At the HSE06 hybrid DFT level, tetragonal Al5RhTi (P4/mmm, tetragonal) shows a formation energy per atom of -0.66 eV per atom.

According to DFT-LDA, trigonal IrNaSe2 (P-3m1, trigonal) has a formation energy per atom of -0.62 eV per atom.

According to GGA-PBEsol, orthorhombic Al3BP4 (Pmm2, orthorhombic) has a formation energy per atom of -0.40 eV per atom.

At the r2SCAN meta-GGA level, tetragonal Ca2GaNRh (P4/mmm, tetragonal) shows a formation energy per atom of -0.62 eV per atom.